First-principles data

When face-centered cubic Al (111) deposited on cubic CsBr (110) is calculated with r²SCAN+rVV10, the shortest distance across the interface is 3.35 angstrom and the interface dipole barrier is 0.751 eV.
We ran r²SCAN+rVV10 on hexagonal Ti (0001) deposited on rhombohedral InF3 (01-12), coincidence cell 2 and found that its shortest distance across the interface is 1.98 angstrom and its interface dipole barrier is -1.35 eV.
When face-centered cubic Al (100) deposited on orthorhombic SrHfO3 (010) is calculated with r²SCAN+rVV10, the shortest distance across the interface is 1.87 angstrom and the interface dipole barrier is 1.87 eV.
When hexagonal Zr (0001) deposited on orthorhombic NiSi (111), coincidence cell 4 is calculated with r²SCAN+rVV10, the shortest distance across the interface is 2.49 angstrom.
We ran r²SCAN+rVV10 on 3C-Ag (111) deposited on cubic K2Se (111) and found that its shortest distance across the interface is 2.97 angstrom and its interface dipole barrier is 2.55 eV.
We ran r²SCAN+rVV10 on C2/c Pd5B2(100) on F-43m AlSb(110) and found that its shortest distance across the interface is 2.46 angstrom and its interface dipole barrier is -0.222 eV.
When L12 VRh3 (110) deposited on t-ZrO2 (100), coincidence cell 2 is calculated with r²SCAN+rVV10, the shortest distance across the interface is 1.85 angstrom and the interface dipole barrier is 1.10 eV.
We ran r²SCAN+rVV10 on GdFeO3-type SrRuO3 (010) deposited on orthorhombic CaSnO3 (010) and found that its shortest distance across the interface is 1.97 angstrom and its interface dipole barrier is 1.53 eV.
We ran r²SCAN+rVV10 on orthorhombic CaZrO3 (010) deposited on orthorhombic SrBi2Ta2O9 (100) and found that its shortest distance across the interface is 2.29 angstrom and its interface dipole barrier is -3.41 eV.
We ran r²SCAN+rVV10 on face-centered cubic Pt (111) deposited on orthorhombic Ag2SO4 (001) and found that its shortest distance across the interface is 2.13 angstrom and its interface dipole barrier is 0.0883 eV.
We ran r²SCAN+rVV10 on hexagonal Ti (0001) deposited on cubic CuI (111)A, coincidence cell 2 and found that its shortest distance across the interface is 2.43 angstrom and its interface dipole barrier is 1.34 eV.
When face-centered cubic Pt (110) deposited on tetragonal BaTiO3 (110), coincidence cell 2 is calculated with r²SCAN+rVV10, the shortest distance across the interface is 1.99 angstrom and the interface dipole barrier is 1.07 eV.
We ran r²SCAN+rVV10 on body-centered cubic W (110) deposited on orthorhombic MoO3 (100) and found that its shortest distance across the interface is 1.88 angstrom and its interface dipole barrier is -1.52 eV.
We ran r²SCAN+rVV10 on C2/m TaSb2(001) on Imma Zn2SnO4(100) [spinel (110)], fit 2 and found that its shortest distance across the interface is 1.84 angstrom and its interface dipole barrier is -1.03 eV.
We ran r²SCAN+rVV10 on tetragonal TiAl (110) deposited on trirutile ZnSb2O6 (101), coincidence cell 2 and found that its shortest distance across the interface is 1.80 angstrom and its interface dipole barrier is -1.35 eV.
When cubic TaN (100) deposited on t-ZrO2 (001) is calculated with r²SCAN+rVV10, the shortest distance across the interface is 2.06 angstrom and the interface dipole barrier is -1.19 eV.
When tetragonal Sn (110) deposited on trigonal MgI2 (0001) is calculated with r²SCAN+rVV10, the shortest distance across the interface is 3.84 angstrom and the interface dipole barrier is 0.303 eV.
When hexagonal NbN (10-10) deposited on cubic PbS (100) is calculated with r²SCAN+rVV10, the shortest distance across the interface is 3.07 angstrom and the interface dipole barrier is 1.08 eV.
We ran r²SCAN+rVV10 on trigonal AlPO4 (10-10) deposited on trigonal GaPO4 (10-10), coincidence cell 2 and found that its shortest distance across the interface is 1.75 angstrom.
We ran r²SCAN+rVV10 on hexagonal close-packed Lu (10-10) deposited on cubic ZnS (100) and found that its shortest distance across the interface is 2.62 angstrom and its interface dipole barrier is -2.42 eV.
We ran r²SCAN+rVV10 on face-centered cubic Pd (100) deposited on cubic SrTiO3 (100) and found that its shortest distance across the interface is 2.15 angstrom and its interface dipole barrier is 0.692 eV.
We ran r²SCAN+rVV10 on orthorhombic Y3Ge4 (001) deposited on hexagonal GaN (10-10) and found that its shortest distance across the interface is 2.26 angstrom and its interface dipole barrier is -1.14 eV.
When face-centered cubic Pt (100) deposited on cubic CsCl (110) is calculated with r²SCAN+rVV10, the shortest distance across the interface is 2.51 angstrom and the interface dipole barrier is 2.97 eV.
We ran r²SCAN+rVV10 on H-phase Ti2AlN (0001) deposited on orthorhombic ZnCl2 (110) and found that its shortest distance across the interface is 2.46 angstrom and its interface dipole barrier is -0.274 eV.